First-principles data

With DFT-LDA, we obtain for perovskite KTaO3 ((001) film at -3% biaxial strain, space group I4cm, pseudocubic axes a ≤ b) (remark: not checked against measurements; functionals give different space groups) an average polar shift of Ta in the a direction of 0.000 Å, an average polar displacement of Ta along b of 0.000 Å and an average polar shift of Ta in the c direction of 0.161 Å.